Calculated properties

RPBE run on Ba2LaTaO6 [C2/m, monoclinic] (remark: doubtful: it includes the strain energy of another functional's geometry) finished: ΔHf = -2.9 eV atom⁻¹
r²SCAN run on Be2CdZnTe4 [Cm, monoclinic] finished: average volume per atom = 27 A^3/atom